Calculated properties

## bixbyite Y2O3, Ti_Y defect, 6-fold O-coordinated Y site, mean distance 2.28 Å, total magnetic moment 1 μB for q = +2 and 0 μB for q = +1, metastable configuration for q = +1
HSE06 results
remark: such energies were too low in their lab check
vertical emission energy if radiative (electron capture at charge +2): 3.89 eV

## tetragonal SrTiO3, V_Ti defect, overall spin moment 1 μB when the defect charge is -1, 0 μB when it is -2, metastable arrangement when it is -1
r2SCAN results
remark: one charge is never the lowest (negative U); one charge would lose its carrier to a band; depends on the cell's size; may include a distortion of the host itself; such energies were too low in their lab check
vertical emission energy if radiative (electron capture at charge -1): 1.08 eV
vertical photoionization energy (hole release from charge -1): 1.22 eV

## monoclinic HfO2 in P21/c, Ti on Hf's site next to interstitial H, net spin 0 μB at charge -1 and 1 μB at charge -2, in a metastable form at charge -1
DD-r2SCAN results
remark: one charge is never the lowest (negative U); the pair isn't bound at some charges; such values missed their lab check
vertical emission energy if radiative (electron capture at charge -1): 1.23 eV
vertical photoionization energy (electron release from charge -2): 3.43 eV

## diamond cubic Si in Fd-3m, Zn on Si's site next to interstitial Cu, net spin 1 μB at charge 0 and 0 μB at charge -1
HISS results
remark: such values missed their lab check
vertical emission energy if radiative (electron capture at charge 0): 0.75 eV
vertical photoionization energy (electron release from charge -1): 1.06 eV
vertical emission energy if radiative (hole capture at charge -1): 0.36 eV
vertical photoionization energy (hole release from charge 0): 0.67 eV

## 2H-WSe2 in P63/mmc, #194, Ti_W defect, net magnetization 0 μB (q = 0), 1 μB (q = -1)
DD-r2SCAN results
remark: the spin is unsure; such values missed their lab check
vertical emission energy if radiative (electron capture at charge 0): 1.22 eV
vertical photoionization energy (electron release from charge -1): 1.23 eV
vertical emission energy if radiative (hole capture at charge -1): 0.21 eV
vertical photoionization energy (hole release from charge 0): 0.23 eV

## sapphire (Al2O3), As_O defect, overall spin moment 0 μB when the defect charge is +3, 1 μB when it is +2, metastable arrangement when it is +3
HSE06 results
remark: it has rearranged away from the named sites; one charge is never the lowest (negative U); such energies were too low in their lab check
vertical emission energy if radiative (electron capture at charge +3): 2.84 eV
vertical photoionization energy (electron release from charge +2): 7.07 eV
vertical emission energy if radiative (hole capture at charge +2): 1.04 eV
vertical photoionization energy (hole release from charge +3): 5.27 eV

## 4H-SiC in P63mc, #186, Si_C-Mg_Si pair, carbon and silicon sites both quasi-cubic, net magnetic moments of 1 and 0 μB for charge states +1 and 0 respectively, charge state +1 in a metastable configuration
HSE06 results
remark: one charge is never the lowest (negative U); such energies were too low in their lab check
vertical emission energy if radiative (electron capture at charge +1): 2.17 eV
vertical photoionization energy (electron release from charge 0): 2.94 eV
vertical emission energy if radiative (hole capture at charge 0): 0.20 eV
vertical photoionization energy (hole release from charge +1): 0.97 eV

## beta-Ga2O3, V_Ga-F_O pair, Ga site with 4 O neighbours at a mean 1.84 Å and O site with 3 Ga neighbours at a mean 1.91 Å, magnetic moment 1 μ_B at q = -1 and 0 μ_B at q = -2, metastable configuration at q = -1
HSE06 results
remark: such energies were too low in their lab check
vertical emission energy if radiative (electron capture at charge -1): 1.32 eV
vertical photoionization energy (electron release from charge -2): 3.76 eV

## wurtzite ZnO in P63mc, #186, V_O-In_Zn pair, net magnetization 1 μB (q = +2), 0 μB (q = +1)
r2SCAN results
remark: one charge is never the lowest (negative U); the pair isn't bound at some charges; one charge would lose its carrier to a band; such energies were too low in their lab check
vertical emission energy if radiative (electron capture at charge +2): 0.75 eV
vertical photoionization energy (hole release from charge +2): 0.50 eV

## zinc-blende InP in F-43m, Cu on In's site, net spin 1 μB at charge -1 and 0 μB at charge -2
r2SCAN results
remark: such energies were too low in their lab check
vertical emission energy if radiative (electron capture at charge -1): 0.39 eV
vertical photoionization energy (electron release from charge -2): 0.57 eV
vertical emission energy if radiative (hole capture at charge -2): 0.46 eV
vertical photoionization energy (hole release from charge -1): 0.64 eV

## BN in F-43m, #216, Cr_B defect, net magnetization 3 μB (q = 0), 4 μB (q = -1)
HSE06 results
remark: such energies were too low in their lab check
vertical emission energy if radiative (electron capture at charge 0): 0.96 eV
vertical photoionization energy (electron release from charge -1): 2.06 eV
vertical emission energy if radiative (hole capture at charge -1): 3.73 eV
vertical photoionization energy (hole release from charge 0): 4.83 eV

## zinc-blende GaAs in F-43m, Si on As's site next to a vacancy of As, net spin 1 μB at charge +1 and 0 μB at charge 0
DD-r2SCAN results
remark: one charge is never the lowest (negative U); such values missed their lab check
vertical emission energy if radiative (electron capture at charge +1): 0.58 eV
vertical photoionization energy (hole release from charge +1): 0.77 eV

## ordered Hf0.5Zr0.5O2 in Pc, #7, V_O-Mg_Hf pair, 2Hf+2Zr-coordinated O site (mean 2.19 Å), net spin polarization 1 μB in the -1 charge state and 0 μB in the -2 charge state, -1 state taken in its metastable configuration
HSE06 results
remark: the host also self-traps holes; such energies were too low in their lab check
vertical emission energy if radiative (hole capture at charge -2): 3.40 eV
vertical photoionization energy (hole release from charge -1): 5.23 eV

## anatase TiO2, Y_Ti defect, net magnetization 2 μB (q = +1), 1 μB (q = 0)
r2SCAN results
remark: the same atoms are lower as another defect; such energies were too low in their lab check
vertical emission energy if radiative (electron capture at charge +1): 1.21 eV

## zincblende GaP in F-43m, #216, Ga_i defect, net magnetization 0 μB (q = +3), 1 μB (q = +2)
HSE06 results
remark: such energies were too low in their lab check
vertical emission energy if radiative (electron capture at charge +3): 1.85 eV
vertical photoionization energy (electron release from charge +2): 2.13 eV
vertical emission energy if radiative (hole capture at charge +2): 0.13 eV
vertical photoionization energy (hole release from charge +3): 0.40 eV

## C in Fd-3m, #227, V_C-V_C pair, net magnetization 0 μB (q = +2), 1 μB (q = +1)
HISS results
remark: such values missed their lab check
vertical emission energy if radiative (electron capture at charge +2): 5.70 eV
vertical photoionization energy (electron release from charge +1): 5.95 eV
vertical emission energy if radiative (hole capture at charge +1): 0.07 eV
vertical photoionization energy (hole release from charge +2): 0.32 eV

## A-La2O3, Sb_La defect, net magnetization 1 μB (q = +1), 0 μB (q = 0)
HISS results
remark: one charge is never the lowest (negative U); the host also self-traps holes; such values missed their lab check
vertical emission energy if radiative (hole capture at charge 0): 1.12 eV
vertical photoionization energy (hole release from charge +1): 3.76 eV

## α-quartz SiO2 in P3221, N on O's site next to interstitial F, net spin 1 μB at charge +1 and 0 μB at charge 0
DD-r2SCAN results
remark: such values missed their lab check
vertical emission energy if radiative (electron capture at charge +1): 5.45 eV
vertical photoionization energy (electron release from charge 0): 8.79 eV
vertical emission energy if radiative (hole capture at charge 0): 1.79 eV
vertical photoionization energy (hole release from charge +1): 5.13 eV

## Si2N2O in Cmc21, Mn on Si's site, net spin 2 μB at charge +1 and 3 μB at charge 0
r2SCAN results
remark: such energies were too low in their lab check
vertical emission energy if radiative (electron capture at charge +1): 3.83 eV
vertical photoionization energy (electron release from charge 0): 5.59 eV
vertical photoionization energy (hole release from charge +1): 1.80 eV

## rhombohedral LaAlO3 in R-3c, vacancy of La, net spin 1 μB at charge -2 and 0 μB at charge -3
DD-r2SCAN results
remark: such values missed their lab check
vertical emission energy if radiative (electron capture at charge -2): 3.58 eV
vertical photoionization energy (hole release from charge -2): 2.66 eV

## rutile GeO2, V_Ge defect, net magnetization 1 μB (q = -3), 0 μB (q = -4)
DD-r2SCAN results
remark: such values missed their lab check
vertical emission energy if radiative (electron capture at charge -3): 0.61 eV
vertical photoionization energy (electron release from charge -4): 3.57 eV
vertical emission energy if radiative (hole capture at charge -4): 1.43 eV
vertical photoionization energy (hole release from charge -3): 4.39 eV

## 2H-MoS2 in P63/mmc, #194, Ti_Mo defect, net magnetization 0 μB (q = 0), 1 μB (q = -1)
HISS results
remark: such values missed their lab check
vertical emission energy if radiative (electron capture at charge 0): 1.21 eV
vertical photoionization energy (electron release from charge -1): 1.26 eV
vertical emission energy if radiative (hole capture at charge -1): 0.07 eV
vertical photoionization energy (hole release from charge 0): 0.11 eV

## bixbyite In2O3 in Ia-3, As on O's site, net spin 1 μB at charge +2 and 0 μB at charge +1
r2SCAN results
remark: it has rearranged away from the named sites; one charge is never the lowest (negative U); the host also self-traps holes; such energies were too low in their lab check
vertical emission energy if radiative (hole capture at charge +1): 0.22 eV
vertical photoionization energy (hole release from charge +2): 1.58 eV

## hexagonal GaN, Zn_Ga-Li_Ga pair, net magnetization 1 μB (q = -2), 0 μB (q = -3)
HISS results
remark: the pair isn't bound at some charges; such values missed their lab check
vertical emission energy if radiative (electron capture at charge -2): 0.75 eV
vertical photoionization energy (electron release from charge -3): 2.38 eV
vertical emission energy if radiative (hole capture at charge -3): 1.68 eV
vertical photoionization energy (hole release from charge -2): 3.31 eV